m-HfO2, O vacancy complexed with substitutional In on the Hf site, charge state +1, at the O site coordinated by 3 Hf at 2.04–2.14 Å
functional: r2SCAN
remark: such values missed their lab check
initial-state ΔBE(O 1s) vs. defect-free crystal (single atom at r = 4.5 Å from defect center): 0.45 eV
initial-state ΔBE(O 1s) vs. defect-free crystal (single atom at r = 5.1 Å from defect center): 0.64 eV

SiOCH, modeled as methylated amorphous SiO2 with 2.8 Si-CH3 and 1.4 OH per nm², phenylphosphonic acid adsorbed, 1.45 nm² of surface per supercell
functional: r2SCAN+rVV10
remark: one patch of a glass that a learned potential made; the slab may have a lower form
supercell dipole moment change due to adsorption, positive when the positive end points to the vacuum: -0.08 e Å
ZPE correction to the adsorption energy: 0.06 eV
harmonic-limit adsorption entropy at 250 °C, 1 bar: -215 J/(mol K)